formula & space group & theory & bulk elastic modulus [GPa] \\
\hline
Hf4Bi3Te & P4mm & r2SCAN+rVV10 & 47 \\
KLaO2 & R-3m & r2SCAN meta-GGA & 71 \\